Computed values

crystal; case; functional; remark; acid ionization constant (pK_a) at 25 °C
solution-phase equilibrium [Ce(C2HO4)(H2O)7]²⁺ ⇌ [Ce(C2O4)(H2O)6]⁺ + H⁺ + H2O (solvent: water); ligand, in any protonation state: oxalate; LC-ωPBE-D3(BJ)/SMD//B3LYP-D4 with no outer waters and a literature proton hydration energy; "the same calculation in ωB97M-V/SMD missed its lab check; the method's mean absolute error on like measurements is 4.1 log units"; -1.0
deprotonation of aqueous [Ga(NH2OH)(H2O)5]³⁺ to give [Ga(NH2OH)(OH)(H2O)4]²⁺ and H⁺; ligand, in any protonation state: hydroxylamine; PBE0-D3(BJ)/SMD//B3LYP-D4 with 12 explicit outer waters; "the same calculation in ωB97M-V/SMD missed its lab check; the method's mean absolute error on like measurements is 2.2 log units"; 0.5
ionization of [Co(C2H7NO)(H2O)4]²⁺ in water to H⁺ and the conjugate base [Co(C2H7NO)(OH)(H2O)3]⁺; ligand, in any protonation state: ethanolamine; LC-ωPBE-D3(BJ)/SMD//B3LYP-D4 with no outer waters and a literature proton hydration energy; "the same calculation in ωB97M-V/SMD missed its lab check; the method's mean absolute error on like measurements is 4.1 log units"; 11.3
the aqueous equilibrium [Cr(C3H4N2)(H2O)5]³⁺ ⇌ [Cr(C3H4N2)(OH)(H2O)4]²⁺ + H⁺; ligand, in any protonation state: pyrazole; ωB97M-V/C-PCM//B3LYP-D4 with no outer waters and a literature proton hydration energy; the same calculation in ωB97M-V/SMD missed its lab check; -11.9
protolytic equilibrium [SnF2(OH)2(H2O)2] ⇌ [SnF2(OH)3(H2O)]⁻ + H⁺ in aqueous medium; -; ωB97M-V/SMD//B3LYP-D4 with 12 explicit outer waters plus a DLPNO-CCSD(T) correction found without them; "the same calculation in ωB97M-V/SMD missed its lab check; the method's mean absolute error on like measurements is 1.9 log units"; 5.2
aqueous equilibrium C2H10N2²⁺ ⇌ C2H9N2⁺ + H⁺; ligand, in any protonation state: ethylenediamine; r²SCAN-D4/SMD//B3LYP-D4 with 12 explicit outer waters; "the method's mean absolute error on like measurements is 2.0 log units; a structure keeps a stray imaginary mode"; 5.5
equilibrium C2H3O3⁻(aq) ⇌ C2H2O3²⁻(aq) + H⁺(aq); ligand, in any protonation state: glycolate; r²SCAN-D4/SMD//B3LYP-D4 with no outer waters and a literature proton hydration energy; "the same calculation in ωB97M-V/SMD missed its lab check; the method's mean absolute error on like measurements is 3.4 log units"; 27.2
the aqueous equilibrium [Cu(OH)(H2O)] ⇌ [Cu(OH)2]⁻ + H⁺; -; PBE0-D3(BJ)/SMD//B3LYP-D4 with no outer waters and a literature proton hydration energy; "the same calculation in ωB97M-V/SMD missed its lab check; the method's mean absolute error on like measurements is 4.1 log units"; 11.0
ionization of [CoF(H2O)5]²⁺ in water to H⁺ and the conjugate base [CoF(OH)(H2O)4]⁺; -; DLPNO-CCSD(T)/CBS//B3LYP-D4 plus ωB97M-V/SMD solvation with no outer waters and a literature proton hydration energy; "the same calculation in ωB97M-V/SMD missed its lab check; the method's mean absolute error on like measurements is 4.4 log units"; -4.1
ionization of neutral ZrF3(OH)(H2O)4 in water yielding the ZrF3(OH)2(H2O)⁻ anion, H⁺ and 2 H2O; -; LC-ωPBE-D3(BJ)/SMD//B3LYP-D4 with no outer waters and a literature proton hydration energy; "the same calculation in ωB97M-V/SMD missed its lab check; the method's mean absolute error on like measurements is 4.1 log units"; -0.1
aqueous deprotonation reaction [VO(C2H5NO2)(OH)2(H2O)2]⁺ → [VO2(C2H4NO2)(H2O)] + H⁺ + 2 H2O; ligand, in any protonation state: glycinate; r²SCAN-D4/SMD//B3LYP-D4 with 12 explicit outer waters; "the same calculation in ωB97M-V/SMD missed its lab check; the method's mean absolute error on like measurements is 2.6 log units"; -0.4
aqueous equilibrium [In(C10H12N2O8)(H2O)2]⁻ ⇌ [In(C10H12N2O8)(OH)]²⁻ + H2O + H⁺; ligand, in any protonation state: ethylenediaminetetraacetate; r²SCAN-D4/SMD//B3LYP-D4 with no outer waters and a literature proton hydration energy; "the same calculation in ωB97M-V/SMD missed its lab check; the method's mean absolute error on like measurements is 4.0 log units"; 7.6
equilibrium C7H5O3⁻(aq) ⇌ C7H4O3²⁻(aq) + H⁺(aq); ligand, in any protonation state: salicylate; DLPNO-CCSD(T)/CBS//B3LYP-D4 plus ωB97M-V/SMD solvation with no outer waters and a literature proton hydration energy; "the same calculation in ωB97M-V/SMD missed its lab check; the method's mean absolute error on like measurements is 3.2 log units"; 21.9
the aqueous equilibrium [VO2(C2H4O2)(H2O)3]⁺ ⇌ [VO(C2H3O2)(OH)2(H2O)] + H2O + H⁺; ligand, in any protonation state: acetate; ωB97M-V/SMD//B3LYP-D4 with 12 explicit outer waters plus a DLPNO-CCSD(T) correction found without them; "the same calculation in ωB97M-V/SMD missed its lab check; the method's mean absolute error on like measurements is 1.9 log units"; 7.8
ionization of [Mg(NH3)(H2O)5]²⁺ in water to H⁺ and the conjugate base [Mg(NH3)(OH)(H2O)4]⁺; -; r²SCAN-D4/SMD//B3LYP-D4 with 12 explicit outer waters; "the same calculation in ωB97M-V/SMD missed its lab check; the method's mean absolute error on like measurements is 2.6 log units"; 5.8
the aqueous equilibrium [In(NH3)3(H2O)3]³⁺ ⇌ [In(NH3)3(OH)(H2O)2]²⁺ + H⁺; -; ωB97M-V/C-PCM//B3LYP-D4 with no outer waters and a literature proton hydration energy; the same calculation in ωB97M-V/SMD missed its lab check; -3.1